First-principles data

At the r2SCAN+rVV10 level, a C atom (bonded to 2 O and C) of intact adsorbed EtCOOH on p(2×2)-O/Ir(111) (0.25 ML, fcc hollow) (adsorbed at an areal density of 0.98/nm²) (remark: at best metastable, as a reacted form is lower) shows a length of the shortest carbon–oxygen bond of 1.24 Å, a maximum C–O bond length of 1.30 Å, an internuclear distance of the carbon-carbon bond of 1.50 Å and a height z (z = 0 at the top heavy atom of the adsorbate-free surface) of 2.0 Å.
At the r2SCAN+rVV10 level, a C atom (bonded to 2 O and C, and to O of the surface) of intact adsorbed CF3COOH on hydroxylated monoclinic ZrO2 (-111) facet with 4.5 μ-OH groups per nm² (adsorbed at an areal density of 0.75/nm²) (remark: at best metastable, as a reacted form is lower; a bond of the surface opens) shows a length of the shortest carbon–oxygen bond of 1.34 Å, a maximum C–O bond length of 1.43 Å, an internuclear distance of the carbon-carbon bond of 1.55 Å, a distance from adsorbate C to the bonded surface O atom of 1.40 Å and a height z (z = 0 at the top heavy atom of the adsorbate-free surface) of 0.6 Å.